First-principles data

Q: What does r2SCAN meta-GGA give for monoclinic ordered Zn₀.₇₅Hg₀.₂₅S₀.₂₅Se₀.₂₅Te₀.₅ in Cm?
A: The electron band mass is 0.10 m_0.

Task: estimate the vdW-DF-cx result for orthorhombic Ni₃S in Cmcm (on the lattice of Pd3S).
Answer: computed bandgap energy 0.00 eV

Q: What does GGA-PBEsol give for monoclinic InHgBi₂As₂ in Pm?
A: The average DOS within approximately ±0.2 eV of the Fermi level is 0.421 states/eV per atom.

Q: What does DFT-LDA give for Pt3TeSSe4 in P3m1 (+2% biaxial strain in the (0001) plane)?
A: The average DOS within approximately ±0.2 eV of the Fermi level is 0.338 states/eV per atom.

Task: estimate the SCAN0 result for trigonal KLiZnTe₂ in P3m1.
Answer: computed lowest direct bandgap 2.547 eV

Q: What does MACE-MPA-0 (machine-learned potential) give for tetragonal LaYCuZn in P4mm?
A: The V/N is 23.8 Å³ per atom.

Q: What does r2SCAN-L give for rhombohedral RbTlBa₂Br₆ in R3?
A: The formation energy per atom is -2.10 eV per atom.

Task: estimate the r2SCAN meta-GGA result for monoclinic Hg₂Cu₃ in C2/m.
Answer: wavenumber of the lowest-lying optical phonon at the Brillouin zone centre (negative if imaginary) 43.99 cm-1